Computed values

A neutral Bi vacancy (VBi) in ScBi₂S₄Br (C2/m) (48-atom host supercell, chemical potentials taken from the elemental phases) was studied in HSE06, where its ΔEf equals 4.34 eV.

Within optB88-vdW, an atomically thin sheet of Mg₂SeI₂ (R3̄m) (1 monolayer) is found to have an electron effective mass m* of 0.32 m₀.

Within HISS, the (100) surface of ZrTe2 (C2/m) (9.5 Å film) is found to have an electronic density of states near the Fermi level (within about 0.2 eV) of 0.290 states/eV per atom.

As at the P position (AsP) in Ba₄GeP (P4/mmm) (1/4 substitution) was studied in HSE12s, where its electronic density of states near the Fermi level (within about 0.4 eV) equals 0.492 states/eV per atom.

Au at the Co position (AuCo) in CaCoSb₂ (P4/nmm) (1/8 substitution) was studied in r²SCAN+rVV10 (remark: doubtful), where its electronic density of states near the Fermi level (within about 0.4 eV) equals 0.485 states/eV per atom and its M_tot per cell equals 8.178 μB.

Within HSE03, an atomically thin sheet of VSn₃SSe₇ (Cm) (1 monolayer) is found to have a total magnetic moment per atom of 0.08 Bohr magnetons per atom.

Within HSE06, the Ta₅Pt(110) surface (C2/m) (6.3 Å thick) is found to have a theoretical bandgap of 0.00 eV.

Within r2SCAN, a neutral Hf vacancy in rock-salt HfC (Fm-3m) (54-atom cell) (remark: doubtful: the cell's symmetry or starting geometry may have kept it from a lower structure) is found to have an electronic density of states near the Fermi level (within about 0.4 eV) of 0.204 states/eV per atom.

Within PBEsol, the Ba₂Au(110) surface (Fd3̄m) (11.6 Å thick) is found to have a surface formation energy of 0.46 J/m².

Within r2SCAN, UOS (P4/nmm) is found to have an enthalpy of formation of -2.81 eV per atom.

Within PBEsol, the SrMg₂Rh(001) surface (Cmcm) (16.0 Å thick) is found to have a surface formation energy of 0.81 J/m².

Pt5PdAg2 (Fmmm) was studied in r2SCAN, where its volume per atom equals 15.7 Å³/atom.